Calculated properties

La₂FeAlO₆ in P4/mmm, #123 | GGA-PBE | near-Fermi-level density of states (DOS, window half-width ≈ 0.2 eV): 0.277 states/eV per atom | degree of spin polarisation around EF: -56.97 %
Hg₃Sb₂P₄ in P4̄3m, #215 | r2SCAN+rVV10 (remark: doubtful) | near-Fermi-level density of states (DOS, window half-width ≈ 0.2 eV): 0.141 states/eV per atom
Zr₄Ge₃Sn in P3m1, #156, biaxially strained by +2.4% in the (0001) plane | GGA-PBE | near-Fermi-level density of states (DOS, window half-width ≈ 0.2 eV): 0.699 states/eV per atom
Al₂Cu in P3̄m1, #164, under uniaxial strain of +1.5% in the [11̄00] direction | GGA-PBE | near-Fermi-level density of states (DOS, window half-width ≈ 0.2 eV): 0.242 states/eV per atom | average electron speed at the Fermi level: 9.970 10⁵ m/s
NaMoSO in R3m, #160, biaxially strained by -1% in the (0001) plane | r2SCAN meta-GGA | near-Fermi-level density of states (DOS, window half-width ≈ 0.2 eV): 0.379 states/eV per atom | average electron speed at the Fermi level: 4.723 10⁵ m/s | E_strained − E_unstrained: 1.970 meV per atom | mean in-plane stress (negative in compression): -2.275 GPa
AlBNSb in Cm, #8, under uniaxial strain of -2.25% in the [010] direction | GGA-PBEsol | near-Fermi-level density of states (DOS, window half-width ≈ 0.2 eV): 0.312 states/eV per atom
Ga₂NP in R3m, #160, in the unit cell of Al₂NP | SCAN | near-Fermi-level density of states (DOS, window half-width ≈ 0.2 eV): 0.064 states/eV per atom
SnSi2Ge3 in P3m1, +1.6% uniaxial strain along [1-100] | GGA-PBEsol | near-Fermi-level density of states (DOS, window half-width ≈ 0.2 eV): 0.048 states/eV per atom | E_strained − E_unstrained: 1.959 meV per atom | stress along the uniaxial loading direction (positive for tension): 1.723 GPa
HgLi₅ in P6̄m2, #187 | GGA-PBEsol | near-Fermi-level density of states (DOS, window half-width ≈ 0.2 eV): 0.448 states/eV per atom
WVS4, sheet | GGA-PBEsol | near-Fermi-level density of states (DOS, window half-width ≈ 0.2 eV): 0.494 states/eV per atom
Ta2NbSi6 in C222, +2.4% biaxial strain in the (001) plane | GGA-PBE | near-Fermi-level density of states (DOS, window half-width ≈ 0.2 eV): 0.355 states/eV per atom | E_strained − E_unstrained: 19.83 meV per atom | mean in-plane stress (negative in compression): 8.636 GPa
CoNiCu in Imm2, #44, shear strain of +3.6% between the [010] and [100] directions | GGA-PBE | near-Fermi-level density of states (DOS, window half-width ≈ 0.2 eV): 1.149 states/eV per atom | average electron speed at the Fermi level: 2.374 10⁵ m/s | degree of spin polarisation around EF: -73.46 % | maximum site-projected spin moment: 1.688 μ_B
MgLa₆Al in P4/mmm, #123, under uniaxial strain of +2% in the [001] direction | PW91 | near-Fermi-level density of states (DOS, window half-width ≈ 0.2 eV): 1.309 states/eV per atom
Pt₃In₃Sn₂ in Pmm2, #25, biaxially strained by -0.5% in the (100) plane | GGA-PBE (remark: doubtful) | near-Fermi-level density of states (DOS, window half-width ≈ 0.2 eV): 0.395 states/eV per atom
Ta2NbGe3Si3 in C2, +1% uniaxial strain along [100] | GGA-PBEsol | near-Fermi-level density of states (DOS, window half-width ≈ 0.2 eV): 0.366 states/eV per atom | E_strained − E_unstrained: 1.335 meV per atom | stress along the uniaxial loading direction (positive for tension): 2.983 GPa
Na₂TaBiO₆ in P4/mmm, #123, under uniaxial strain of +2% in the [100] direction | GGA-PBEsol (remark: doubtful) | near-Fermi-level density of states (DOS, window half-width ≈ 0.2 eV): 0.168 states/eV per atom
Fe₂PtNi in P2/m, #10 | GGA-PBEsol | near-Fermi-level density of states (DOS, window half-width ≈ 0.2 eV): 0.858 states/eV per atom | average electron speed at the Fermi level: 3.182 10⁵ m/s | degree of spin polarisation around EF: -46.69 % | maximum site-projected spin moment: 2.754 μ_B
HfZrB₂ in P4/mmm, #123 | LAK | near-Fermi-level density of states (DOS, window half-width ≈ 0.2 eV): 0.542 states/eV per atom | average electron speed at the Fermi level: 6.898 10⁵ m/s
PbCdSSe in Pmm2, #25 | GGA-PBE | near-Fermi-level density of states (DOS, window half-width ≈ 0.2 eV): 0.057 states/eV per atom
W₄SiGe₅ in Imm2, #44 | GGA-PBE (remark: doubtful) | near-Fermi-level density of states (DOS, window half-width ≈ 0.2 eV): 0.680 states/eV per atom
W₄MnFeB₄ in P4/m, #83 | r2SCAN meta-GGA | near-Fermi-level density of states (DOS, window half-width ≈ 0.2 eV): 0.325 states/eV per atom | degree of spin polarisation around EF: -12.40 % | maximum site-projected spin moment: 2.264 μ_B
LiMg2 in P63/mmc | WC (remark: doubtful) | near-Fermi-level density of states (DOS, window half-width ≈ 0.2 eV): 0.381 states/eV per atom
Mn₃Fe₃Ga₂ in Amm2, #38, under biaxial strain of +3% in the (010) plane, other dimensions fixed | GGA-PBEsol | near-Fermi-level density of states (DOS, window half-width ≈ 0.2 eV): 1.064 states/eV per atom | degree of spin polarisation around EF: 21.72 % | maximum site-projected spin moment: 1.966 μ_B | E_strained − E_unstrained: 25.92 meV per atom | mean in-plane stress (negative in compression): 11.33 GPa
AlCu in P1̄, #2, under uniaxial strain of -2% in the [001] direction | GGA-PBE | near-Fermi-level density of states (DOS, window half-width ≈ 0.2 eV): 0.217 states/eV per atom | E_strained − E_unstrained: 3.422 meV per atom | stress along the uniaxial loading direction (positive for tension): -3.664 GPa